Te2As2Se [R-3m, rhombohedral] by LAK (remark: doubtful: it includes the strain energy of another functional's geometry) => formation energy from the elements 0.10 eV per atom